Q: What does rSCAN give for Sn2Si3Ge5 [I-4m2, no. 119] (biaxial ε∥ = -2.4%, (001) plane)?
A: The calculated energy band gap is 0.3 eV.

Q: What does GGA-PBEsol give for Zn6S5Se [P3m1, no. 156]?
A: The calculated energy band gap is 1.6 eV.

Q: What does LDA give for TiTaO4 [Cmmm] (+0.5% biaxial strain in the (100) plane)?
A: The calculated energy band gap is 0.0 eV.

Task: estimate the PBE+U result for the barium titanium tin oxide Ba2TiSnO6 [P4/mmm, no. 123] (using the Sr2TiSnO6 cell parameters).
Answer: calculated energy band gap 2.1 eV